Computed values

According to DFT-r2SCAN, the (110) face of Al2SeO6 [P42/mnm] has a specific surface energy of 1.29 J/m2.